Computed values

An O atom (bonded to 2 In and 1 Zn; 2.43 Å from the defect) at interstitial H (charge -1; as a hydroxyl; nearest metals Zn at 2.3 Å, In at 2.5 Å, In at 2.6 Å, In at 3.0 Å and Ga at 3.5 Å) in reduced-density amorphous InGaZnO₄ (ρ = 5.53 g cm⁻³) was studied in LAK on r2SCAN geometries (remark: such values missed their lab check; a learned potential made the glass; metals trap two of the electrons, and in HSE06 such forms are almost never as stable as charge +1; includes a lasting rearrangement of the glass; the sign means little, as η is near 1), where its C_Q(¹⁷O) equals -4.46 MHz.